r2SCAN meta-GGA gives CsGa4O4H3F8 (Cm, monoclinic) a self-trapping energy E_ST of a hole of 1.52 eV and a STH level depth of 3.08 eV. r2SCAN meta-GGA gives pyrochlore Hf2La2O7 (Fd-3m, cubic) a self-trapping energy E_ST of a hole of 0.59 eV and a STH level depth of 1.76 eV. r2SCAN meta-GGA gives Ti8La2Ca5O24 (Pm, monoclinic) a self-trapping energy E_ST of a hole of 0.72 eV and a STH level depth of 1.76 eV. r2SCAN meta-GGA gives KAlOS (Cmce) a self-trapping energy E_ST of a hole of 0.42 eV and a STH level depth of 1.15 eV. r2SCAN meta-GGA predicts that HgCaO2 (R-3m, rhombohedral) has a self-trapping energy E_ST of a hole of 0.09 eV and a STH level depth of 0.82 eV. r2SCAN meta-GGA predicts that Al2Si2O7 (Pnma) has a self-trapping energy E_ST of a hole of 0.83 eV, a STH level depth of 2.26 eV and an O-centered hole polaron level depth of 2.26 eV. r2SCAN meta-GGA gives ordered Ga1.5Al0.5O3 (Cm, monoclinic) a self-trapping energy E_ST of a hole of 0.67 eV and a STH level depth of 1.88 eV. r2SCAN meta-GGA predicts that ThB2O5 (P321, trigonal) has a self-trapping energy E_ST of a hole of 0.55 eV and a STH level depth of 2.03 eV.